Simulation summary

* Mg2Sc2MoWO8 (C2/m, #12): HSE (remark: not the ground state; doubtful: the cell and its end members may not have kept one structure) energy of mixing ΔE_mix (reference states: MgScMoO4 and MgScWO4, both in space group Imma) -132.1 meV atom⁻¹